Calculated properties

crystal; symmetry; system; measured; functional; remark; result
Ga3NAs2; P3m1; -; -; PET-OMAD-S (machine-learned potential); -; volume 19 Å³ per atom
NbTi; Pm-3m; -; -; LDA; -; "density of states within about 0.2 eV of the Fermi level 1.820 states/eV per atom; mean Fermi velocity 4.171 10⁵ m/s"
Ta4Nb4As3P5; Pm; +0.8% uniaxial strain along [100]; -; WC; -; calculated band gap 0.0 eV
TaCr5N6; P-6m2; at p = 3 GPa; -; PBE; -; volume 9 Å³ per atom
ZnIn2SnO6; P-6m2; at p = 3 GPa; -; r²SCAN+D3(BJ)-ATM; -; volume 12 Å³ per atom
Sr2Y2CP2; P-6m2; -; -; WC; -; calculated band gap 0.0 eV
TiRu3CN3; P3m1; with the lattice vectors of TiMo3CN3; -; PBE; -; magnetic moment 0.1 μB per atom
Hf2TiVN4; P4mm; -; -; r2SCAN; -; density of states within about 0.2 eV of the Fermi level 0.494 states/eV per atom
MnLi; Pm-3m; -; -; r2SCAN; -; magnetic moment 0.0 μB per atom
PtGeSeTe; P4/mmm; -; -; PET-OMat-S (machine-learned potential); -; formation energy -0.1 eV per atom
InGa4N5; R3m; -; -; PET-OMAD-S (machine-learned potential); -; formation energy -0.4 eV per atom
Mg3ZnO4; Cmmm; uniaxial strain ε = -2.4% along [010]; -; GW (G₀W₀@PBE); -; calculated smallest direct gap 5.374 eV
MnBi; P63/mmc; ferromagnetic (10-10) planes stacked antiferromagnetically; MnBi (low-temperature phase, P63/mmc): saturation moment per atom 1.98 μB; PBE; -; magnetic moment 0.0 μB per atom
LaYTe6; Amm2; +0.5% biaxial strain parallel to (001); -; PBE+D3(BJ); -; volume 30 Å³ per atom
AlSn; Pm-3m; -; -; r2SCAN; doubtful: it includes the strain energy of another functional's geometry; energy relative to the C2/m structure 112.5 meV/atom
B20 RuGe; -; +0.75% biaxial strain parallel to (001); -; MACE-MPA-0+D3(BJ) (machine-learned potential); -; volume 14 Å³ per atom